{"compound": "Zr₆Al₂P", "space_group": "P-62m", "method": "HISS+SOC", "electronic density of states near the Fermi level (within about 0.4 eV) [states/eV per atom]": 0.582}